When Ta2Nb7 [C2/m] (+2% biaxial strain in the (100) plane) is calculated with HSE12s, the atomic volume is 17.9 A^3/atom.

We ran PET-OMat-S (machine-learned potential) on NaHgSb [P4/nmm] and found that its atomic volume is 28.7 A^3/atom.